DFT-HSE06 predicts that the Li_{i}–Au_{Si} center in diamond cubic Si (space group Fd-3m) (spin-3/2 defect with charge +1 in a roughly C_3v configuration) (remark: the ground state is unsure) has a N↑ − N↓ summed over all Au atoms of 0.46 electrons, a N↑ − N↓ summed over all Li atoms of 0.07 electrons and a N↑ − N↓ summed over all Si atoms of 2.47 electrons.
DD-PBE0 on HSE06 geometries predicts that Au_{Ge} in diamond-cubic Ge (space group Fd-3m) (expt. lattice, Q = 0, spin state S = 1/2, point symmetry ≈ Cs) (remark: sensitive to the k-mesh) has a N↑ − N↓ summed over all Au atoms of 0.13 electrons and a N↑ − N↓ summed over all Ge atoms of 0.87 electrons.